First-principles data

crystal & space group & case & method & remark & result \\
\hline
Ti4MnAu3 & P4/mmm & - & MS0 & - & N(E) within ~0.4 eV of E$_{F}$ 0.676 states/eV per atom; DOS spin polarization near E$_{F}$ 2.06 %; maximum site-projected spin moment 0.702 μ_B \\
Al6As5N & P31m & - & SG4 & - & onset of the high-absorption region (α ≥ 10/μm) 2.588 eV; reflectance R at λ = 589 nm 34.43 %; n(589 nm) 3.836; 589 nm extinction coefficient 0.117; n(193 nm) 1.247; 193 nm extinction coefficient 2.587 \\
tetragonal SnGeSi$_{4}$N$_{8}$ & I$\bar{4}$ & neutral native Si interstitial (Si$_\text{i}$), pure-element reservoirs, 56-atom supercell & HSE06 hybrid DFT & doubtful: two programs disagree under PBEsol & ΔE$_{f}$ 5.85 eV \\
monoclinic TaPt$_{2}$Se$_{5}$Te & Cm & substitutional Sb on the Te site (SbTe), 1 in every 6 substituted & rev-vdW-DF2 & doubtful: it includes the strain energy of another functional's geometry & substitution energy 0.52 eV \\
monoclinic YInAlN$_{3}$ & P2$_{1}$ & - & DFT (PBEsol) & - & theoretical max. energy gap near E$_{F}$ 2.013 eV; theoretical E$_{LUMO}$ − E$_{HOMO}$ 2.013 eV \\
cubic Si$_{8}$C$_{7}$Ge & F$\bar{4}$3m & substitutional P on the C site (PC) (site 2 of 2), 1 in every 28 substituted & MACE-MPA-0 (machine-learned potential) & - & substitution energy 0.99 eV \\
monoclinic Cd$_{2}$SeTe & Cm & - & HSE06 hybrid DFT & - & theoretical max. energy gap near E$_{F}$ 1.159 eV; theoretical E$_{LUMO}$ − E$_{HOMO}$ 1.159 eV \\
tetragonal KLi$_{2}$SbSe$_{4}$ & I$\bar{4}$2m & (100)-oriented surface, thickness t = 7.0 Å & DFT-LDA & doubtful: it includes the strain energy of another functional's geometry & specific surface energy 0.35 J/m^2 \\
hexagonal Hf$_{4}$GaGeC$_{2}$ & P$\bar{6}$m2 & (11$\bar{2}$0)-oriented surface, thickness t = 4.9 Å & r2SCAN meta-GGA & - & average distance from each atom to its closest neighbor 2.282 Å; z$_{max}$ − z$_{min}$ of the slab's atomic positions 3.258 Å; minimum interatomic distance 2.121 Å \\
NbWMo4 & Cmm2 & (010) surface, 8.9 Å film & DFT (PBEsol) & - & specific surface energy 3.09 J/m^2 \\
YCuSe2 & P21/c & neutral Cu vacancy, 32-atom cell & r2SCAN meta-GGA & - & mean radial displacement of the defect's first coordination shell (positive outward) -0.006 Å; max. displacement of host atoms 0.127 Å \\
tetragonal Ta$_{3}$As & I$\bar{4}$ & - & HSE06 hybrid DFT & - & theoretical VBM–CBM gap 0.00 eV \\
trigonal PtNi$_{2}$Cu$_{3}$ & P3m1 & (11$\bar{2}$0)-oriented surface, thickness t = 5.2 Å & HISS & - & net magnetic moment μ 0.32 μ_B/atom \\
MnPd5Si & P4/mmm & neutral Pd vacancy (11-fold site), 28-atom cell & PBEsol+DMFT & - & long-time d-shell moment in the paramagnet (maximum over sites) 4.198 μ_B; largest instantaneous d-electron local moment 4.268 μ_B \\
orthorhombic ScAgSe$_{2}$ & P2$_{1}$2$_{1}$2$_{1}$ & (001)-oriented surface, thickness t = 13.1 Å & HISS & - & electron affinity 4.62 eV \\
ullmannite NiSbS & - & - & DFT-LDA & - & N(E) within ~0.4 eV of E$_{F}$ 0.480 states/eV per atom \\
rhombohedral La$_{2}$CoMnO$_{6}$ & - & substitutional In on the Mn site (InMn), 1 in every 4 substituted & DFT (PBEsol) & - & N(E) within ~0.4 eV of E$_{F}$ 0.344 states/eV per atom; DOS spin polarization near E$_{F}$ -3.15 %; total spin magnetic moment of the cell 12.01 μ_B; maximum site-projected spin moment 2.799 μ_B \\
orthorhombic AgInHfS$_{3}$ & Cmcm & - & DFT (PBEsol) & - & conduction-band effective mass 0.37 m0 \\
monoclinic La$_{3}$Ru$_{2}$Zn$_{9}$ & C2/m & neutral O interstitial defect (O$_\text{i}$), pure-element reservoirs, 28-atom supercell & r2SCAN+rVV10 & - & ΔE$_{f}$ -4.01 eV \\
Ti2InS & R-3m & - & HSE06 hybrid DFT & - & N(E) within ~0.4 eV of E$_{F}$ 0.607 states/eV per atom \\
monoclinic NbCrTe$_{5}$ & P2$_{1}$/m & (010)-oriented surface, thickness t = 9.3 Å & HSE06 hybrid DFT & - & IP 5.13 eV \\
tetragonal Zr$_{2}$TiGa$_{2}$ & P4/mbm & (100)-oriented surface, thickness t = 10.5 Å & DFT (PBEsol) & - & net magnetic moment μ 0.25 μ_B/atom \\
KBaBi & - & (11-20) film, about 12 Å thick, with Rb for the outermost K & DFT (PBEsol) & - & average distance from each atom to its closest neighbor 3.513 Å; vertical height h between the lowest and highest atoms 9.394 Å; nearest-neighbour separation between a substitutional atom and the host film 3.863 Å \\
cubic Mg$_{7}$TiH$_{16}$ & Fm$\bar{3}$m & neutral native Ti interstitial (Ti$_\text{i}$), calculated in a cell of 24 atoms & HSE06 hybrid DFT & doubtful & DOS spin polarization near E$_{F}$ -58.60 % \\